Simulation summary

| Compound | Theory | Remark | Thermochemical threshold energy at 0 K [eV] |
|---|---|---|---|
| dissociative electron ionisation of an isolated SbI$_{3}$ molecule into SbI$_{2}$⁺, atomic iodine and 2 outgoing electrons | B2GP-PLYP-D3(BJ)//ωB97X-D3(BJ) | not checked against measurements | 9.80 |